Simulation summary

| Compound | Symmetry | Method | R2SCAN gap without the coupling [eV] |
|---|---|---|---|
| C<sub>16</sub>H<sub>10</sub>BrNO<sub>3</sub> | No. 2 | DFT (r2SCAN) | 2.04 |
| Al<sub>2</sub>S<sub>2</sub>BrCl | No. 8 | DFT (r2SCAN) | 3.83 |